Calculated properties

Compound & Symmetry & Functional & Formation energy [eV atom⁻¹] \\
\hline
AsGa2Sb & R-3m & GGA-PBEsol & -0.02 \\
Sn4Se3Te & Cmmm & DFT-LDA & -0.34 \\